At the DFT (r2SCAN) level, orthorhombic barium titanium tin oxide (Ba3Ti2SnO9) (#65) shows a longest Ba bond length in the first coordination shell of 2.901 Å.

At the DFT-PBE level, orthorhombic barium strontium ruthenium oxide (BaSrRu2O6) (#44) shows a longest Ba bond length in the first coordination shell of 3.052 Å.

According to DFT-PBEsol, orthorhombic barium calcium hafnium oxide (BaCaHf2O6) (#25) has a longest Ba bond length in the first coordination shell of 3.025 Å.

According to DFT-PBEsol, orthorhombic barium cadmium sulfide (BaCd2S3) (#65) (at 4 GPa) has a longest Ba bond length in the first coordination shell of 3.203 Å and a volumetric change of -9.434 %.

At the DFT-PBE level, orthorhombic Ba2I2O (#65) shows a longest Ba bond length in the first coordination shell of 2.625 Å.

According to DFT-PBEsol, orthorhombic barium lead zirconium oxide (BaPbZr2O6) (#25) (+0.5% uniaxial strain along [010]) has a longest Ba bond length in the first coordination shell of 3.140 Å and a mean lateral strain ε_lat of -0.122 %.

At the DFT-PBEsol level, orthorhombic BaHfO6SrTi (#47) (-2% biaxial strain in the (100) plane) shows a longest Ba bond length in the first coordination shell of 2.861 Å and an out-of-plane strain ε_⊥ for the (100) orientation of 1.147 %.

At the DFT-PBEsol level, perovskite BaS3Zr (#62) shows a longest Ba bond length in the first coordination shell of 3.398 Å.